| Crystal | Case | Functional | Remark | Result |
|---|---|---|---|---|
| bare copper(111) | reaction Hf(OiPr)4 → C12H27HfO4* + H* (by C-H scission; Hf(OiPr)4 = tetraisopropoxohafnium) at a full inhibitor layer of butanethiol (bound by BuSH → C4H9S* + ½ H2; 6.1 per nm²), less one molecule per cell,, supercell area 1.48 nm², p_gas = 10 Pa | transition-state theory on optB88-vdW//r²SCAN+rVV10 | not checked against measurements; a surface atom is drawn up, over an unknown barrier; an unconfirmed saddle; with estimated vibrations | log10 of the reverse rate constant in s⁻¹ at 250 °C 8.9 |
| non-crystalline Al₂O₃ with 7.2 surface OH groups per square nanometer | reaction WF6 → WF5* + F* at a full inhibitor layer of bis(dimethylamino)dimethylsilane (bound by SiMe2(NMe2)2 + H* → SiC4H12N* + C2H7N; 1.8 per nm²), supercell area 1.11 nm², p_gas = 10 Pa | transition-state theory on optB88-vdW//r²SCAN+rVV10 | not checked against measurements; a product has no bond to the surface, and might desorb; a surface atom is drawn up, over an unknown barrier; from a constrained structure, not a true saddle; one patch of a glass that a learned potential made; other bonds change too; the slab has a lower form; the top may be a constrained point on the way into the layer; with estimated vibrations | log10 of the reverse rate constant in s⁻¹ at 400 °C -2.7 |
| bare W(110) | reaction Hf(NMe2)4 → C8H23HfN4* + H* (by C-H scission; Hf(NMe2)4 = tetrakis(dimethylamido)hafnium) at a full inhibitor layer of FC6H4NH2 (bound by FC6H4NH2 → C6H5NF* + ½ H2; 2.7 per nm²), 1.48 nm² cell, gas at 10 Pa | transition-state theory on rev-vdW-DF2//r²SCAN+rVV10 | not checked against measurements; a product has no bond to the surface, and might desorb; other bonds change too; with estimated vibrations | log10 of the reverse rate constant in s⁻¹ at 250 °C -0.6 |
| amorphous HfO2 with 6.7 OH per nm² | reaction O-H* + Hf(OiPr)4 → O-Hf(OiPr)3* + iPrOH (Hf(OiPr)4 = tetraisopropoxohafnium) at a full inhibitor layer of bis(dimethylamino)dimethylsilane (bound by SiMe2(NMe2)2 + H* → SiC4H12N* + C2H7N; 1.7 per nm²), less one molecule per cell,, 1.19 nm² cell, gas at 10 Pa | transition-state theory on r²SCAN+rVV10 | not checked against measurements; one patch of a glass that a learned potential made; with estimated vibrations | log10 of the reverse rate constant in s⁻¹ at 250 °C 7.8; Arrhenius desorption energy E_des of the gaseous product, T = 250 °C 0.68 eV; log10 of the product desorption prefactor in s⁻¹ (250 °C) 17.4; log10 of the desorption rate constant of the gaseous product in s⁻¹ at 250 °C 10.8; log10 of the reactive uptake coefficient at 250 °C 0.0 |
| bare TiN(100) surface | reaction Ru(tmm)(CO)3 → Ru(tmm)(CO)2* + CO* (Ru(tmm)(CO)3 = tricarbonyl(trimethylenemethane)ruthenium) at a full inhibitor layer of 1,3-dimethylimidazol-2-ylidene (bound by IMe → C5H7N2* + ½ H2; 3.4 per nm²), supercell area 1.78 nm², p_gas = 10 Pa | transition-state theory on rev-vdW-DF2//r²SCAN+rVV10 | not checked against measurements; a product has no bond to the surface, and might desorb; an unconfirmed saddle; its electronic state is in doubt; with estimated vibrations | log10 of the reverse rate constant in s⁻¹ at 250 °C 4.8 |
| bare ruthenium(0001) | reaction Hf(NMe2)4 → C8H23HfN4* + H* (by C-H scission; Hf(NMe2)4 = tetrakis(dimethylamido)hafnium) at a full inhibitor layer of diethyl disulfide (bound by Et2S2 → 2 C2H5S*; 2.5 per nm²), less one molecule per cell,, supercell area 1.57 nm², p_gas = 10 Pa | transition-state theory on rev-vdW-DF2//r²SCAN+rVV10 | not checked against measurements; an unconfirmed saddle; no path to this product was searched; with estimated vibrations | log10 of the reverse rate constant in s⁻¹ at 250 °C 3.6 |
| bare molybdenum(110) | reaction C5H9O* → C4H9* + CO* at a full inhibitor layer of pivalic acid (bound by tBuCOOH → C5H9O* + O* + ½ H2; 2.6 per nm²), surface cell area 1.54 nm² | transition-state theory on optB88-vdW//r²SCAN+rVV10 | r2SCAN+rVV10 missed its lab check on layers' densities and losses; the products may lie far above their lowest places; with estimated vibrations | log10 of the reverse rate constant in s⁻¹ at 250 °C 11.9 |
| β-Si3N4(0001) with 6.0 Si-H and 6.0 NH per nm² | reaction Si-H* + MoF6 → Si-F* + MoHF5, 1.50 nm² cell, gas at 10 Pa | transition-state theory on r²SCAN+rVV10 | this method missed its lab check on sticking probabilities | log10 of the reverse rate constant in s⁻¹ at 250 °C 1.7; log10 of the reactive uptake coefficient at 250 °C -7.9 |
| hydroxylated monoclinic ZrO₂(1̄11) (4.5 bridging OH per nm²) bearing the product of O-H* + MoOF₄ → O-MoOF₃* + HF | reaction MoOF3* + H2 → MoHOF2* + HF, supercell area 1.33 nm², p_gas = 10 Pa | transition-state theory on optB88-vdW//r²SCAN+rVV10 | not checked against measurements; the saddle may be that of another motion | log10 of the reverse rate constant in s⁻¹ at 250 °C 11.4; log10 of the reactive uptake coefficient at 250 °C -15.1 |
| non-crystalline SiO₂ with 4.1 surface OH groups per square nanometer | reaction O-H* + Cu(hfac)2 → O-Cu(hfac)* + Hhfac (Cu(hfac)2 = bis(hexafluoroacetylacetonato)copper) at a full inhibitor layer of (dimethylamino)trimethylsilane (bound by SiMe3(NMe2) + H* → SiC3H9* + C2H7N; 2.8 per nm²), supercell area 1.45 nm², p_gas = 10 Pa | transition-state theory on HSE06-D3(BJ)//r²SCAN+rVV10 | not checked against measurements; one patch of a glass that a learned potential made; the slab has a lower form; with estimated vibrations | log10 of the reverse rate constant in s⁻¹ at 250 °C 11.4; log10 of the reactive uptake coefficient at 250 °C -22.4 |
| hydroxylated (0001) surface of wurtzite ZnO with 5.6 bridging OH groups per nm² | reaction C6H6N* + H* → aniline at a full inhibitor layer of aniline (bound by aniline + OH* → C6H6N* + H2O; 4.9 per nm²), surface cell area 1.44 nm² | transition-state theory on rev-vdW-DF2//r²SCAN+rVV10 | r2SCAN+rVV10 missed its lab check on layers' densities and losses; the polar slab has an unscreened field | log10 of the reverse rate constant in s⁻¹ at 250 °C 6.0; Arrhenius desorption energy E_des of the gaseous product, T = 250 °C 0.56 eV; log10 of the desorption rate constant of the gaseous product in s⁻¹ at 250 °C 12.4 |
| Co native oxide surface model: wurtzite CoO(0001), 5.7 OH/nm², all bridging | reaction Mo(cht)(CO)3 → C10H7MoO3* + H* (by C-H scission, and then H2O leaves to the gas, taking the surface's OH with it; Mo(cht)(CO)3 = tricarbonyl(cycloheptatriene)molybdenum), supercell area 1.40 nm², p_gas = 10 Pa | transition-state theory on rev-vdW-DF2//r²SCAN+rVV10 | this method missed its lab check on sticking probabilities; a lower path may exist; this method nearly closes the oxide's gap | log10 of the reverse rate constant in s⁻¹ at 250 °C 8.2; log10 of the reactive uptake coefficient at 250 °C -8.3 |